First-principles data

formula; symmetry; method; result; observed
PuSr2RbBr8; P2/m, No. 10; DFT-HSE06; computed band gap 3.43 eV; -
BaAg4Sn; F-43m; DFT-r2SCAN; "interband ε2 (0.5 eV) 23; interband ε2 (0.75 eV) 44; interband ε2 (1 eV) 61; interband ε2 (1.25 eV) 34; interband ε2 (1.5 eV) 45; interband ε2 (2 eV) 36"; -
C2H8N4O3; P21/c; r2SCAN+rVV10; mean electron mass 3.30 m_e; -
Ag2Cu5; I4/mmm, No. 139; DFT-r2SCAN; "colour CIELAB (L*) 87; colour CIELAB (a*) 3; colour CIELAB (b*) 6; colour CIELAB (C*) 7"; -
Al3Au4Cu; I4/mmm, No. 139; DFT-r2SCAN; "colour CIELAB (L*) 88; colour CIELAB (a*) -1; colour CIELAB (b*) 0.00; colour CIELAB (C*) 1"; -
SnFe4Zr; F-43m, No. 216; DFT-r2SCAN; "colour CIELAB (L*) 81; colour CIELAB (a*) 1; colour CIELAB (b*) 6; colour CIELAB (C*) 6"; -
Zn4LaCa; Immm, No. 71; DFT-r2SCAN; "plasma frequency 3.81 eV; rms Fermi velocity 4.16 ×10⁵ m/s; resistivity times mean free path 16.0 ×10⁻¹⁶ Ω m²; lowest plasma frequency 3.27 eV; highest plasma frequency 4.23 eV; resistivity times mean free path along best axis 14.1 ×10⁻¹⁶ Ω m²"; -
As2P; C2/m, No. 12; r2SCAN+rVV10; "hole density of states mass 1.2 m_e; effective density of valence states at 300 K 3.5e+19 per cm³; distance to the next valence band 0.23 eV"; -
Sr2Ir3AgSn4; P-4m2; DFT-r2SCAN; density 9.64 g/cm³; -
Au2SrGeSe2S2; C2, No. 5; r2SCAN+rVV10 shifted to the HSE06 gap; "refractive index at 589 nm (along b) 2.71; refractive index at 589 nm (at 4° from a) 2.93; refractive index at 589 nm (nearly perpendicular to the ab plane) 3.01"; -
RhNiLa; P-6m2, No. 187; DFT-r2SCAN; mean interband ε2 from 800 to 2500 nm 35; -
Si; P21/m; DFT-r2SCAN; "hole mass (along a) 0.18 m_e; hole mass (along b) 0.52 m_e; hole mass (normal to the ab plane) 8.1 m_e"; Si (Fd-3m): hole mass = 0.49 m_e (300 K)